DFT results

r2SCAN with half a core hole predicts that an O atom (neighbours Zn at 1.88 Å (which has 4 O), Zn at 1.93 Å (4 O), Zn at 2.11 Å (4 O), In at 2.13 Å (3 O); 2.5 Å from the defect) at an O vacancy (charge 0; the missing O was bonded to 2 In and 2 Zn; nearest metals In at 1.9 Å, In at 1.9 Å, Zn at 2.2 Å, Zn at 2.3 Å and Ga at 3.4 Å) in amorphous InGaZnO4 cooled from the melt at 3 K/ps (broadening width 1 eV, energies corrected to reproduce the experimental peak in ZnO) (remark: such values missed their lab check; a learned potential made the glass) has a X-ray absorption onset E_onset at the O K edge (0.25 Mb criterion) of 531.73 eV, a centroid energy of the O K-edge absorption spectrum between 528 and 548 eV of 538.91 eV, an energy of the 1st of 4 peaks in the oxygen K-edge X-ray absorption spectrum of 535.1 eV, an O K-edge NEXAFS peak energy (2nd peak out of 4) of 537.9 eV, a photon energy at the 3rd of 4 O K-edge absorption maxima of 543.3 eV and an E_peak (O K-edge XAS, peak 4 of 4) of 547.5 eV.
r2SCAN with half a core hole predicts that an O atom (neighbours Ga at 1.79 Å (which has 4 O), Zn at 1.90 Å (4 O), Ga at 1.96 Å (5 O)) in amorphous Ga-Zn mixed oxide with a molar Ga-to-Zn ratio of 2:1 (quenched structure 1, no defects, broadening of 1 eV, energy axis shifted so the ZnO peak matches experiment) (remark: such values missed their lab check; a learned potential made the glass) has a X-ray absorption onset E_onset at the O K edge (0.25 Mb criterion) of 532.56 eV, a centroid energy of the O K-edge absorption spectrum between 528 and 548 eV of 539.66 eV, an energy of the 1st of 4 peaks in the oxygen K-edge X-ray absorption spectrum of 534.5 eV, an O K-edge NEXAFS peak energy (2nd peak out of 4) of 537.4 eV, a photon energy at the 3rd of 4 O K-edge absorption maxima of 539.8 eV and an E_peak (O K-edge XAS, peak 4 of 4) of 545.1 eV.
r2SCAN with half a core hole predicts that an O atom (neighbours Ga at 1.83 Å (which has 4 O), Ga at 1.91 Å (5 O), Zn at 2.03 Å (5 O)) in amorphous Ga-Zn oxide (Ga:Zn = 5:1) (defect-free, quenched sample 6, 1 eV broadening, energy scale calibrated to ZnO's measured peak) (remark: such values missed their lab check; a learned potential made the glass) has a X-ray absorption onset E_onset at the O K edge (0.25 Mb criterion) of 532.21 eV, a centroid energy of the O K-edge absorption spectrum between 528 and 548 eV of 538.97 eV, an energy of the 1st of 4 peaks in the oxygen K-edge X-ray absorption spectrum of 534.6 eV, an O K-edge NEXAFS peak energy (2nd peak out of 4) of 537.5 eV, a photon energy at the 3rd of 4 O K-edge absorption maxima of 540.9 eV and an E_peak (O K-edge XAS, peak 4 of 4) of 544.8 eV.
r2SCAN with a full core hole gives an O atom (of a hydroxyl; neighbours Zn at 1.98 Å (which has 4 O), In at 2.15 Å (5 O), Zn at 2.20 Å (4 O); H at 1.004 Å; 1.0 Å from the defect) at interstitial H (charge +1; as a hydroxyl; nearest metals Zn at 2.5 Å, Zn at 2.5 Å, In at 2.6 Å, Zn at 2.9 Å and Zn at 2.9 Å) in amorphous In-Zn mixed oxide with a molar In-to-Zn ratio of 1:1 (broadening width 1 eV, energies corrected to reproduce the experimental peak in ZnO) (remark: such values missed their lab check; a learned potential made the glass) a X-ray absorption onset E_onset at the O K edge (0.25 Mb criterion) of 533.09 eV, a centroid energy of the O K-edge absorption spectrum between 528 and 548 eV of 539.42 eV and an O K-edge absorption peak energy (single peak) of 539.1 eV.
LAK with a full core hole on r2SCAN geometries gives an O atom (neighbours Ga at 1.83 Å (which has 4 O), In at 2.03 Å (5 O), In at 2.24 Å (6 O)) in amorphous In-Ga oxide (In:Ga = 1:1) (defect-free, quenched sample 5, 1 eV broadening, energy scale calibrated to ZnO's measured peak) (remark: such values missed their lab check; a learned potential made the glass) a X-ray absorption onset E_onset at the O K edge (0.25 Mb criterion) of 531.60 eV, a centroid energy of the O K-edge absorption spectrum between 528 and 548 eV of 538.30 eV, an energy of the 1st of 2 peaks in the oxygen K-edge X-ray absorption spectrum of 534.7 eV and an O K-edge NEXAFS peak energy (2nd peak out of 2) of 541.4 eV.
r2SCAN with a full core hole predicts that an O atom (neighbours Ga at 1.83 Å (which has 4 O), Ga at 1.87 Å (5 O), Ga at 2.26 Å (6 O)) in amorphous multicomponent oxide with In, Ga and Zn cations in a mole ratio of 1:4:1 (quenched structure 8, no defects, broadening of 1 eV, energy axis shifted so the ZnO peak matches experiment) (remark: such values missed their lab check; a learned potential made the glass) has a X-ray absorption onset E_onset at the O K edge (0.25 Mb criterion) of 532.12 eV, a centroid energy of the O K-edge absorption spectrum between 528 and 548 eV of 538.41 eV, an energy of the 1st of 3 peaks in the oxygen K-edge X-ray absorption spectrum of 534.9 eV, an O K-edge NEXAFS peak energy (2nd peak out of 3) of 539.9 eV and a photon energy at the 3rd of 3 O K-edge absorption maxima of 545.4 eV.
LAK with a full core hole on r2SCAN geometries gives an O atom (neighbours Zn at 1.96 Å (which has 4 O), In at 2.11 Å (5 O), In at 2.23 Å (6 O), In at 2.46 Å (5 O); 2.14 Å from the defect) at an O vacancy (charge +2; the missing O was bonded to 2 In and 1 Ga; nearest metals In at 1.7 Å, Ga at 2.1 Å, In at 2.5 Å, Ga at 2.8 Å and Zn at 3.0 Å) in amorphous multicomponent oxide with In, Ga and Zn cations in a mole ratio of 2:3:1 (broadening width 1 eV, energies corrected to reproduce the experimental peak in ZnO) (remark: such values missed their lab check; a learned potential made the glass; includes a lasting rearrangement of the glass) a X-ray absorption onset E_onset at the O K edge (0.25 Mb criterion) of 531.36 eV, a centroid energy of the O K-edge absorption spectrum between 528 and 548 eV of 538.09 eV, an energy of the 1st of 2 peaks in the oxygen K-edge X-ray absorption spectrum of 532.5 eV and an O K-edge NEXAFS peak energy (2nd peak out of 2) of 538.3 eV.
LAK with a full core hole on r2SCAN geometries predicts that an O atom (neighbours Zn at 1.92 Å (which has 4 O), Zn at 1.96 Å (4 O), In at 2.05 Å (5 O), In at 2.40 Å (6 O)) in amorphous In-Zn oxide (In:Zn = 1:2) (defect-free, quenched sample 7, 1 eV broadening, energy scale calibrated to ZnO's measured peak) (remark: such values missed their lab check; a learned potential made the glass) has a X-ray absorption onset E_onset at the O K edge (0.25 Mb criterion) of 531.56 eV, a centroid energy of the O K-edge absorption spectrum between 528 and 548 eV of 538.94 eV, an energy of the 1st of 3 peaks in the oxygen K-edge X-ray absorption spectrum of 534.3 eV, an O K-edge NEXAFS peak energy (2nd peak out of 3) of 537.2 eV and a photon energy at the 3rd of 3 O K-edge absorption maxima of 546.2 eV.
LAK with a full core hole on r2SCAN geometries predicts that an O atom (neighbours Zn at 1.92 Å (which has 4 O), Zn at 1.95 Å (3 O), Zn at 1.98 Å (4 O), Zn at 2.05 Å (4 O); 2.71 Å from the defect) at an O vacancy (charge 0; the missing O was bonded to 1 In and 3 Zn; nearest metals Zn at 1.5 Å, Zn at 1.5 Å, In at 2.1 Å, Zn at 2.5 Å and Zn at 3.0 Å) in amorphous In-Zn mixed oxide with a molar In-to-Zn ratio of 1:3 (broadening width 1 eV, energies corrected to reproduce the experimental peak in ZnO) (remark: such values missed their lab check; a learned potential made the glass; it may ionize in a larger cell) has a X-ray absorption onset E_onset at the O K edge (0.25 Mb criterion) of 531.74 eV, a centroid energy of the O K-edge absorption spectrum between 528 and 548 eV of 538.47 eV, an energy of the 1st of 3 peaks in the oxygen K-edge X-ray absorption spectrum of 534.2 eV, an O K-edge NEXAFS peak energy (2nd peak out of 3) of 535.3 eV and a photon energy at the 3rd of 3 O K-edge absorption maxima of 545.1 eV.
LAK with a full core hole on r2SCAN geometries gives an O atom (neighbours Ga at 1.80 Å (which has 4 O), Ga at 1.86 Å (5 O), In at 2.33 Å (6 O); 2.6 Å from the defect) at an O vacancy (charge 0; the missing O was bonded to 3 Ga; nearest metals Ga at 1.6 Å, Ga at 2.0 Å, Ga at 2.1 Å, In at 3.3 Å and Ga at 3.4 Å) in amorphous In-Ga mixed oxide with a molar In-to-Ga ratio of 1:2 (broadening width 1 eV, energies corrected to reproduce the experimental peak in ZnO) (remark: such values missed their lab check; a learned potential made the glass; includes a lasting rearrangement of the glass) a X-ray absorption onset E_onset at the O K edge (0.25 Mb criterion) of 531.84 eV, a centroid energy of the O K-edge absorption spectrum between 528 and 548 eV of 538.57 eV, an energy of the 1st of 2 peaks in the oxygen K-edge X-ray absorption spectrum of 534.3 eV and an O K-edge NEXAFS peak energy (2nd peak out of 2) of 538.4 eV.
r2SCAN with a full core hole predicts that an O atom (neighbours Ga at 1.85 Å (which has 4 O), Ga at 1.88 Å (4 O), Ga at 1.97 Å (4 O); 2.48 Å from the defect) at an O vacancy (charge +2; the missing O was bonded to 4 Ga; nearest metals Ga at 2.1 Å, Ga at 2.3 Å, Ga at 2.4 Å, Ga at 2.7 Å and Ga at 3.1 Å) in amorphous In-Ga mixed oxide with a molar In-to-Ga ratio of 1:5 (broadening width 1 eV, energies corrected to reproduce the experimental peak in ZnO) (remark: such values missed their lab check; a learned potential made the glass; includes a lasting rearrangement of the glass) has a X-ray absorption onset E_onset at the O K edge (0.25 Mb criterion) of 532.76 eV, a centroid energy of the O K-edge absorption spectrum between 528 and 548 eV of 538.68 eV, an energy of the 1st of 4 peaks in the oxygen K-edge X-ray absorption spectrum of 534.4 eV, an O K-edge NEXAFS peak energy (2nd peak out of 4) of 537.0 eV, a photon energy at the 3rd of 4 O K-edge absorption maxima of 541.0 eV and an E_peak (O K-edge XAS, peak 4 of 4) of 546.1 eV.
r2SCAN with half a core hole predicts that an O atom (neighbours Ga at 1.82 Å (which has 5 O), Ga at 1.96 Å (6 O), In at 2.13 Å (6 O), In at 2.38 Å (6 O)) in amorphous In-Ga mixed oxide with a molar In-to-Ga ratio of 3:1 (quenched structure 8, no defects, broadening of 1 eV, energy axis shifted so the ZnO peak matches experiment) (remark: such values missed their lab check; a learned potential made the glass) has a X-ray absorption onset E_onset at the O K edge (0.25 Mb criterion) of 532.58 eV, a centroid energy of the O K-edge absorption spectrum between 528 and 548 eV of 539.26 eV, an energy of the 1st of 3 peaks in the oxygen K-edge X-ray absorption spectrum of 534.8 eV, an O K-edge NEXAFS peak energy (2nd peak out of 3) of 537.7 eV and a photon energy at the 3rd of 3 O K-edge absorption maxima of 541.4 eV.